Simulation summary

crystal  space group  theory  result
Na₅NpO₆  C2/m  r²SCAN  average net Bader charge per Na atom 0.87 e; average net Bader charge per Np atom 2.85 e; average net Bader charge per O atom -1.20 e
C11H8Cl3HgN3O  P-1  r2SCAN+rVV10  calculated band-gap energy 1.91 eV